Computed values

| Crystal | System | Method | Remark | NQCC C_Q for ¹⁷O [MHz] |
|---|---|---|---|---|
| amorphous InGaZnO4 (cooled at 270 K/ps) | O atom (bonded to 2 Ga and 1 Zn; to 1 In, 2 Ga and 1 Zn without the defect; 2.64 Å from the defect) at interstitial H (charge -1; as a hydroxyl; nearest metals Ga at 2.5 Å, Ga at 2.6 Å, Zn at 2.6 Å, In at 2.7 Å and Ga at 2.8 Å) | HSE06 on r2SCAN geometries | such values missed their lab check; a learned potential made the glass; it may ionize in a larger cell; metals trap two of the electrons, and in HSE06 such forms are almost never as stable as charge +1; includes a lasting rearrangement of the glass | 3.39 |